Calculated properties

## amorphous In-Zn oxide (In:Zn = 2:1), In atom (bonded to 6 O; 2.83 Å from the defect) at an O vacancy holding two H (charge +2; as one H on metal and a hydroxyl; the missing O was bonded to 4 In; nearest metals In at 2.1 Å, In at 2.3 Å, In at 2.3 Å, In at 2.7 Å and Zn at 3.7 Å)
r²SCAN results
remark: not checked against measurements; a learned potential made the glass; without the cell's charged background, about 0.2 eV higher per unit of positive charge; with the core hole its sign may differ
initial-state In 1s binding energy relative to the average for indium in the defect-free film: -0.20 eV
In 1s binding energy shift in the initial-state approximation, relative to the same atom without the defect: 0.08 eV

## In-Ga-Zn oxide (amorphous, 2:3:1 metal atomic ratio), In atom (bonded to 5 O; 3.74 Å from the defect) at an O vacancy (charge +2; the missing O was bonded to 2 In, 1 Ga and 1 Zn; nearest metals In at 2.3 Å, In at 2.6 Å, Zn at 2.7 Å, Ga at 2.7 Å and In at 3.4 Å)
r²SCAN results
remark: not checked against measurements; a learned potential made the glass; without the cell's charged background, about 0.2 eV higher per unit of positive charge; with the core hole its sign may differ
initial-state In 1s binding energy relative to the average for indium in the defect-free film: -0.15 eV
In 1s binding energy shift in the initial-state approximation, relative to the same atom without the defect: -0.10 eV